Computed values

According to r2SCAN+SOC, RhTeCl (C2/m) (remark: The undoped crystal's own electrons and holes change the coefficient by 10 μV/K or more up to 10¹⁸ per cm³ at 600 K and up to 10¹⁹ at 900 K, and the second set's often at heavier doping and lower temperature too. Those values, of which some even have their sign reversed, hang on the gap, and on giving electrons and holes the same relaxation time. r2SCAN usually makes a gap too narrow. HSE06 gives these bands a gap of 1.63 eV) has a S (undoped, 600 K) of -397 uV/K and a S (undoped, 900 K) of -278 uV/K.
At the HSE06+SOC level, free carriers (electrons) in GeKNaO3 (#33) shows a Seebeck coefficient at 900 K and a carrier concentration of 1e+18 cm⁻³ of -530 uV/K, a Seebeck coefficient at 900 K and a carrier concentration of 1e+19 cm⁻³ of -333 uV/K and a Seebeck coefficient at 900 K and a carrier concentration of 1e+20 cm⁻³ of -153 uV/K.